DFT results

K₂Ca₂AsP [P4mm, no. 99] by DFT-LDA => elastic Debye temperature 234.7 K